DFT (PBE) predicts that orthorhombic ordered Hf0.5Zr0.5O2 [Cmmm] (+2.25% shear strain between [100] and [010]) has a calculated band gap of 3.59 eV. BLYP predicts that a sheet of PtSSe (-3% biaxial strain in its plane) has a calculated smallest direct gap of 1.628 eV. DFT (PBE) gives tetragonal Sr2NbTiO6 [P4/mmm] a density of states within about 0.2 eV of the Fermi level of 0.203 states/eV per atom. DFT (PBEsol) predicts that hexagonal Zr6FeTe2 [P-62m] (-3% uniaxial strain along [1-100]) (remark: doubtful) has a mean transverse strain of 0.956 %. DFT (PBE) predicts that a sheet of GeBrI (+0.5% biaxial strain in its plane) (remark: doubtful) has an electron affinity of 4.04 eV. DFT (PBEsol) gives a sheet of vanadium disulfide (-1.2% biaxial strain in its plane) (remark: doubtful) a density of states within about 0.2 eV of the Fermi level of 0.746 states/eV per atom, a spin polarisation near the Fermi level of -2.43 % and a largest spin moment on one atom of 0.106 μB. DFT (PBE) predicts that monoclinic Mn10Fe2InGa3 [Pm] has a calculated gap between filled and empty bands at the mesh's k-points, which can be wider than the band gap (0 if under 0.1 eV) of 0.00 eV. DFT (r2SCAN) predicts that LaTaO4 [Cmmm] (on the lattice of YTaO4) has a calculated band gap of 2.82 eV.